crystal & symmetry & method & result \\
\hline
CrNaK$_{2}$F$_{6}$ & Fm$\bar{3}$m & r2SCAN & ρ 3.18 g cm⁻³; energy above the convex hull of competing phases -43 meV per atom; atomization energy per atom 4.32 eV/atom \\
MnAc$_{4}$ & P$\bar{3}$m1 & r2SCAN & magnetic moment per atom 0.67 μB per atom \\
BeB$_{2}$O$_{4}$ & Pna2$_{1}$ & HSE06 & formation energy per atom -2.59 eV/atom \\
RhNiMg$_{2}$ & Fm$\bar{3}$m & r2SCAN & magnetic moment per atom 0.00 μB per atom \\
GaVB$_{2}$ & P3m1 & r2SCAN & ρ 5.57 g cm⁻³; energy above the convex hull of competing phases 239 meV per atom; atomization energy per atom 5.32 eV/atom; DOS at E$_{F}$ 0.22 per eV per atom \\
ZnSeO$_{3}$ & Pnma & r2SCAN & calculated band gap 4.19 eV \\
Ir$_{2}$CrMnO$_{5}$F$_{3}$ & P2$_{1}$/c & r²SCAN+U & maximum local moment m$_{max}$ 4.20 μB; magnetization 0.00 T; magnitude of the spin polarisation P at the Fermi energy 0.0 %; lowest energy among non-FM spin configurations, referenced to FM -14 meV per magnetic atom \\
Cd2Sb2O7 & Fd-3m & r2SCAN & magnetic moment per atom 0.00 μB per atom \\